Simulation summary

Formula  Symmetry  System  Method  Remark  Result
CaNiO3  R-3c  Y substituting for Ca, 1 in 8  HSE06  -  calculated largest Eg near the Fermi energy 0.382 eV; calculated HOMO-LUMO energy gap ΔEHL 0.000 eV
zircon-type ytterbium arsenate  -  -  PBEsol  -  bulk modulus K 151 GPa
Ta2NbCN2  Cm, no. 8  Hf at the Ta position (site 2 of 4), substituted fraction x = 1/12  r2SCAN  -  average DOS within approximately ±0.4 eV of the Fermi level 0.416 states/eV per atom
Ta2Nb  -  (10-10)-oriented film, ≈12-Å-thick layer, film plane {211} in the underlying cubic frame, outermost Ta exchanged for Cr  PBEsol  -  nearest-neighbor distance averaged over all atoms 2.629 Å; separation of the outermost nuclei along the surface normal 9.873 Å; shortest interatomic distance between a substituted site and the remainder of the film 2.466 Å
magnesium aluminate (MgAl2O4)  I41/amd, no. 141  Mn at the Mg position, substituted fraction x = 1/4  PBEsol  -  calculated largest Eg near the Fermi energy 2.537 eV; calculated HOMO-LUMO energy gap ΔEHL 2.537 eV
copper aluminum ditelluride (CuAlTe2)  -  neutral missing Te atom (site 1 of 2) in a sheet, vs. pure elements, 36 atoms/cell  r2SCAN  -  defect formation energy 1.6 eV
(11-20) TiTa2NbMo4 surface  R-3m, no. 166  d_slab = 9.0 Å  r2SCAN+SOC  -  average DOS within approximately ±0.2 eV of the Fermi level 0.913 states/eV per atom
ZrMnCu4  F-43m, no. 216  -  LDA  -  bulk modulus K 162 GPa
PbBi2SnO6  R-3, no. 148  neutral antisite Sn on the Pb sublattice, simulation box of 40 atoms  r2SCAN  -  calculated largest Eg near the Fermi energy 1.401 eV; calculated HOMO-LUMO energy gap ΔEHL 1.401 eV
TiGe3O8  P2/m, no. 10  neutral missing Ge atom (site 1 of 2), simulation box of 48 atoms  LDA  doubtful: the moment doesn't fit the electron count, so bands are partly filled on this k-mesh  total spin moment per cell 2.359 μ_B; max. atomic spin moment ms 0.531 μ_B
MgSc4Ag  P4/mmm, no. 123  -  HSE12  -  average DOS within approximately ±0.2 eV of the Fermi level 0.827 states/eV per atom
manganese(III) oxide (Mn2O3)  Ia-3, no. 206  neutral H interstitial, simulation box of 40 atoms  WC+U  -  total spin moment per cell 63 μ_B; max. atomic spin moment ms 3.662 μ_B
HgTeSe2  C2/m, no. 12  free-standing 2D crystal, 2 layers thick  HSE06+D3  -  calculated VBM–CBM gap 1.4 eV
AuInSn  P63mc, no. 186  neutral missing Sn atom, simulation box of 24 atoms  HISS  -  average DOS within approximately ±0.4 eV of the Fermi level 0.358 states/eV per atom
(001) α-TeVO4 surface  P21/c, no. 14  d_slab = 18.1 Å  optPBE-vdW  -  E_vac − E_VBM 4.8 eV
(010) Zr2TiN2 surface  C2/m, no. 12  d_slab = 4.6 Å  WC  -  work function Φ 2.6 eV